Zn4Te2SSe (Amm2)
functional: DFT-PBEsol
E_form: -0.52 eV/atom